DFT results

clean Co(0001) surface, surface Co atom (bonded to 9 Co, and to Cl of the adsorbate; 0.1 Å above the adsorbate-free surface's top heavy atom; one of 3 alike) beside reacted SiMe3Cl (split into C2H6Si (on Co), CH3 (on Co) and Cl (on Co)), at a coverage of 1.19/nm² by r2SCAN ΔSCF on r2SCAN+rVV10 geometries (remark: its lab check passed, but had no case like this; its calibration, in a metal, may not carry over; other products may be lower; about the mean of a spin-split line) → Fermi-referenced Co 2p3/2 XPS binding energy calibrated to a single measured peak 778.31 eV
4H-carborundum (P6₃mc), Cᵢ–Oᵢ center, 4H polytype, charge +2, Cs symmetry, local vibrational mode: the 3rd highest of 6 found about its light atoms by HSE06 at r2SCAN's lattice (remark: further local modes may be missing) → wave number within the harmonic approximation 1087 cm-1
pristine (100) surface of TiN, reaction [C4H9O3P]H* + RuCp2 → [C4H9O3P]Ru(C5H5)* + CpH (RuCp2 = bis(cyclopentadienyl)ruthenium) at a full inhibitor layer of butylphosphonic acid (bound by BuPO3H2 → PC4H10O3* + ½ H2; 5.6 per nm²), 1.78 nm² supercell, gas pressure 10 Pa by transition-state theory on rev-vdW-DF2//r2SCAN+rVV10 (remark: not checked against measurements; from a constrained structure, not a true saddle; its electronic state is in doubt; with estimated vibrations) → activation energy for reaction out of the adsorbed state from the Arrhenius equation at 250 °C 9.07 eV, decadic logarithm of the rate coefficient in s⁻¹ for reaction out of the adsorbed state at 250 °C -74.7
planar-constrained hexagonal h-AlN with 16.7% of the cations replaced by Gd, wz (0001) in-plane lattice, ε_∥ = +3%, 1 SQS, Al₄₀Gd₈N₄₈ by PBEsol (remark: not checked against measurements) → energy difference from the wurtzite film, E − E_film(wurtzite) 214.9 meV per formula unit
amorphous In-Ga-Zn oxide (In:Ga:Zn = 3:1:2), O atom (bonded to 2 In and 1 Ga; 3.52 Å from the defect) at an O vacancy (charge +2; the missing O was bonded to 1 In, 1 Ga and 2 Zn; nearest metals Ga at 1.9 Å, In at 2.4 Å, Zn at 2.4 Å, Zn at 2.9 Å and Zn at 3.0 Å) by LAK on r2SCAN geometries (remark: such values missed their lab check; a learned potential made the glass; includes a lasting rearrangement of the glass) → NQCC C_Q for ¹⁷O 4.91 MHz
clean Mo(110) surface, MoO2Cl2 adsorbed on a full inhibitor layer of 3-hexyne (bound by hexyne → C6H9* + ½ H2; 3.3 per nm²), less one molecule per cell,, slab cell with a surface area of 1.54 nm² by transition-state theory on optB88-vdW//r2SCAN+rVV10 (remark: not checked against measurements; with estimated vibrations) → Arrhenius E_des for intact molecular desorption at 400 °C 3.98 eV, base-10 logarithm of the rate constant for desorption of the intact molecule in s⁻¹ at 250 °C -20.2, base-10 logarithm of the rate constant for desorption of the intact molecule in s⁻¹ at 400 °C -11.6, base-10 logarithm of the rate constant for desorption of the intact molecule in s⁻¹ at 550 °C -6.2
alpha-germanium(II) telluride (R3m), O_Te by r2SCAN+rVV10 (remark: this charge state isn't settled) → d_min(O–Ge), q = -2 1.89 angstrom, O dopant offset from the lattice site at q = -2 1.15 angstrom
gaseous LaCp2(nPr) by PBE0-D3(BJ) → molecular dipole 0.31 D, E(HOMO) -5.47 eV, calculated HOMO-LUMO separation 4.31 eV, zero-point vibrational energy 675.5 kJ mol⁻¹, S⦵(298 K) 532 J/(mol K), harmonic wavenumber of the strongest infrared band 783 cm-1
a-Al₂O₃ with an OH site density of 7.2 sites/nm², tetrakis(dimethylamido)hafnium adsorbed on a full inhibitor layer of butylphosphonic acid (bound by BuPO3H2 + OH* → PC4H10O3* + H2O; 5.4 per nm²), less one molecule per cell,, slab cell with a surface area of 1.11 nm² by r2SCAN+rVV10 (remark: one patch of a glass that a learned potential made; the reference layer relaxed to a lower form; the slab has a lower form) → d_min(Hf_molecule–H_inhibitor) 3.04 angstrom, precursor Hf height above the top non-hydrogen atom of the undisturbed layer 0.3 angstrom, net Bader charge of the adsorbed molecule 0.03 e
HfO₂ (amorphous, 6.7 surface OH per nm²), C atom (bonded to 3 H and C) of intact adsorbed BuOH, at a coverage of 0.84/nm² by r2SCAN ΔSCF on r2SCAN+rVV10 geometries (remark: not checked against measurements; one small patch, and a learned potential made the glass) → core-level C 1s binding-energy shift (relative to C bonded to 3 H and C in gaseous BuOH) -0.88 eV, initial-state part of the C 1s shift (relative to C bonded to 3 H and C in gaseous BuOH) 0.44 eV, final-state (screening) part of the C 1s shift (relative to C bonded to 3 H and C in gaseous BuOH) -1.32 eV
HfZrO4 (Pc), vacancy of Hf next to a vacancy of O, an ordered alloy, in its lowest form at each charge by HSE06 (remark: not checked against measurements) → lowest of the three principal elastic dipole components, charge -2, Fermi level pinned to the VBM (positive = lattice dilation) 1.5 eV, intermediate principal value of the force dipole tensor (elastic dipole, positive for dilation of the crystal) in the -2 charge state, E_F at the valence band top 7.9 eV, maximum eigenvalue of the elastic dipole tensor P_ij for q = -2 and E_F = E_VBM (positive = expansive) 15.1 eV
gallium monoarsenide (F4̄3m), ordered alloy with P on 1 of 4 As sites, electrically neutral P4̄3m cell of Ga₄As₃P, tensile test along [111], fully relaxed apart from the imposed strain by r2SCAN → transverse strain ε_⊥ orthogonal to [11̄0] and the load under an applied tensile strain of 1% -0.2 %, transverse strain ε_⊥ orthogonal to [11̄0] and the load under an applied tensile strain of 2.5% -0.4 %, transverse strain ε_⊥ orthogonal to [11̄0] and the load under an applied tensile strain of 5% -0.8 %, transverse strain ε_⊥ orthogonal to [11̄0] and the load under an applied tensile strain of 7.5% -1.0 %, transverse strain ε_⊥ orthogonal to [11̄0] and the load under an applied tensile strain of 10% -1.2 %, transverse strain ε_⊥ orthogonal to [11̄0] and the load under an applied tensile strain of 12.5% -1.3 %
reaction CHCl₂Br(g) + e⁻ → CHClBr⁻(g) + Cl(g) by r2SCAN-D4//ωB97X-D3(BJ) (remark: not checked against measurements) → reaction threshold energy from thermochemistry at 0 K 1.62 eV
step SiH₂N(C(CH₃)(NCH(CH₃)₂))(CH(CH₃)₂)(ad) → SiHN(C(CH₃)(NCH(CH₃)₂))(CH(CH₃)₂)(ad) + H(ad) at the Ni-terminated (100) face of δ-phase Ni₂Si (axis convention b < a < c) by rev-vdW-DF2 (remark: this method missed its lab check) → E_TS − E_IS, with the adsorbed reactant as initial state 0.31 eV
reaction NbH(g) + e⁻ → Nb⁺(g) + H⁻(g) + e⁻ by PBE0-D3(BJ)//ωB97X-D3(BJ) (remark: not checked against measurements; an atom's spin-orbit lowering may be too small) → reaction threshold energy from thermochemistry at 0 K 8.84 eV
uncharged aqueous species [Cd(NO₃)(OH)(H₂O)₄], distorted octahedral, singlet, ligand bound by 1 O; ligand, in any protonation state: nitrate by ωB97M-V/SMD//B3LYP-D4 with no outer waters → Wiberg bond order of the Cd–O bond to the ligand 0.07, bond order between cadmium and coordinated OH⁻ from Wiberg analysis 0.25, smallest Cd–O(water) Wiberg bond index (WBI) 0.05, largest Wiberg index between cadmium and any aqua ligand 0.11
underdense amorphous InGaZnO₄ of density 5.53 g/cm³, O atom (bonded to 2 In, 1 Ga and 1 Zn; 2.52 Å from the defect) at an O vacancy (charge 0; the missing O was bonded to 2 In, 1 Ga and 1 Zn; nearest metals Zn at 1.5 Å, Ga at 1.6 Å, In at 2.3 Å, In at 2.6 Å and Zn at 3.8 Å) by r2SCAN (remark: not checked against measurements; a learned potential made the glass; with the core hole its sign may differ) → ΔE_B(O 1s, initial state) with respect to the pristine-film O average 0.12 eV, ΔE_B(O 1s, initial state) with respect to the same site in the defect-free cell 0.14 eV
gaseous Co(acac)2, name: bis(acetylacetonato)cobalt by ωB97X-D3(BJ) → Co–O distance (center to ligand) 1.948 angstrom, smallest O–Co–O valence angle 96 degrees, maximum O–Co–O valence angle 117 degrees
dissociative ionization of gaseous AsOBr₂ into AsBr₂ + O⁺ + 2 e⁻ by electron impact by CCSD(T)//ωB97X-D3(BJ) (remark: not checked against measurements) → reaction threshold energy from thermochemistry at 0 K 16.87 eV
bare, unpassivated (110) RuAl, surface Ru atom (bonded to H, 6 Al and 4 Ru, and to Si of the adsorbate; 0.1 Å above the adsorbate-free surface's top heavy atom; one of 2 alike) beside reacted SiH4 (split into SiH2 (on Ru) and 2 × H (on Ru)), at a coverage of 1.00/nm² by RPBE ΔSCF on r2SCAN+rVV10 geometries (remark: its lab check passed, but had no case like this; its calibration, in a metal, may not carry over; other products may be lower) → Fermi-referenced Ru 3d5/2 XPS binding energy calibrated to a single measured peak 278.96 eV
quartz (silicon(IV) oxide) (P3₂21), Al_Si, net spin moment: 2 μB for charge +1, 1 μB for charge 0 by HISS → configuration coordinate displacement ΔQ for the +1/0 transition 2.22 amu^½ Å, peak atomic displacement for the +1/0 charge-state pair 0.19 angstrom
diamond (carbon), B_C–V_C center, minimum-energy geometry along the jump path by HSE06 (remark: the same calculation in r2SCAN missed its lab check) → relaxation volume in charge state -1 with the Fermi level at the valence band maximum 1.2 Å³, relaxation volume (charge state -1, electron reservoir at the CBM) 0.3 Å³
2H-MoS2 (P63/mmc) with Nb on 4.17% of the Mo sites (7.7×10²⁰ cm⁻³), bulk layered crystal, periodic array of neutral dopants, at the undoped r2SCAN+rVV10 lattice, no spin-orbit coupling by LAK on r2SCAN+rVV10 geometries (remark: not checked against measurements) → folding-corrected band slope dE/dk at the Fermi surface relative to the undoped band's 0.97, unfolded spectral weight at the Fermi level 88 %, projection of the band onto Nb atoms at the Fermi surface 5.3 %, projected weight of the undoped band on the atom to be replaced, at the Fermi surface 2.9 %
amorphous In-Ga oxide (In:Ga = 1:1), Ga atom (neighbours O at 1.83, 1.87, 1.88, 1.98 and 2.22 Å; nearest metal Ga at 3.09 Å), defect-free, quenched sample 2 by LAK ΔSCF on r2SCAN geometries (remark: not checked against measurements; a learned potential made the glass) → XPS chemical shift ΔE_b of the Ga 2p level relative to its mean in the defect-free film -0.13 eV